| Formula | Symmetry | Theory | Result |
|---|---|---|---|
| RbBaCrCl₆ | P-31c | r2SCAN+U+rVV10 | electrons per atom (filled shells, Rb 4p) 6.0; band centre from the valence band top (filled shells, Rb 4p) -8.55 eV; electrons per atom (filled shells, Ba 5p) 6.0; band centre from the valence band top (filled shells, Ba 5p) -10.77 eV; electrons per atom (filled shells, Cr 3d) 4.4; band centre from the valence band top (filled shells, Cr 3d) -1.76 eV |
| LiPt7 | Fm-3m | r2SCAN | unscreened plasma energy of free electrons 7.03 eV; plasmonic quality −ε1/ε2 at 633 nm 1.2; sunlight absorbed by an opaque piece 19 %; daylight through a 10 nm film 20 %; mean interband ε2 from 800 to 2500 nm 54 |
| C₂₄H₂₆Cl₂CoN₄O₁₆ | P-1 | r2SCAN+rVV10 | energy above hull 508 meV/atom; cohesive energy 4.59 eV/atom; density 1.81 g/cm³ |
| KAgPb₂ | Cmcm | r2SCAN | interband ε2 (0.5 eV) 14; interband ε2 (0.75 eV) 21; interband ε2 (1 eV) 18; interband ε2 (1.25 eV) 22; interband ε2 (1.5 eV) 24; interband ε2 (2 eV) 19 |
| KGaSe3 | P1 | r2SCAN+rVV10 shifted to the HSE06 gap | refractive index at long wavelengths 2.25; electronic permittivity 5.08; refractive index at 589 nm 2.39; birefringence at long wavelengths 0.275; birefringence at 589 nm 0.325; Abbe number 11 |
| Fr₂Li₂HfTe₄ | C222 | r2SCAN+rVV10 | volume 38.0 Å³ per atom |
| Ag₄P₃Se₄ | P-1 | r2SCAN | energy of formation -0.15 eV per atom |
| ordered YMg₀.₂Zn₀.₈ | P4/mmm | r2SCAN | energy of formation -0.33 eV per atom |